Simulation summary

| Formula | System | Method | Remark | Result |
|---|---|---|---|---|
| adsorbed SiH4 on silicon-terminated MoSi2(10-11) (hexagonal polymorph) | - | rev-vdW-DF2 | - | r(Si–H) within the adsorbate 1.49 Å |
| SiHN(C(CH3)(NCH(CH3)2))(CH(CH3)2) adsorbed on the Co(0001) surface | - | rev-vdW-DF2 | - | r(Si–H) within the adsorbate 1.72 Å |
| SiHOC(CH3)(CHC(CH3)(O)) adsorbate on Mo(110) | - | rev-vdW-DF2 | - | r(Si–H) within the adsorbate 1.50 Å |
| SiH4 on the Si-terminated (111) facet of TiSi2 (C54 structure) after preadsorption of 3.7 N(CH3)2 per nm² | slab cell with a surface area of 1.36 nm² | rev-vdW-DF2 | an adsorbed state may be short-lived; it may split as it lands | r(Si–H) within the adsorbate 1.49 Å |
| SiHOC(CF3)(CHC(CF3)(O)) adsorbed on Cu(111) | - | rev-vdW-DF2 | - | r(Si–H) within the adsorbate 1.50 Å; maximum C–F bond distance in the adsorbate 1.37 Å |
| Si3H8 on Si-terminated NiSi2(111) | - | rev-vdW-DF2 | - | r(Si–H) within the adsorbate 1.50 Å; intra-adsorbate Si–Si bond length 2.35 Å |
| SiH3Cl on Si-terminated CoSi2(111) | - | rev-vdW-DF2 | - | r(Si–H) within the adsorbate 1.49 Å; r(Si–Cl) within the adsorbate 2.08 Å |
| SiH2OCH3 adsorbed on Si-terminated ZrSi2(021) (axes c < a < b) | - | rev-vdW-DF2 | - | r(Si–H) within the adsorbate 1.50 Å |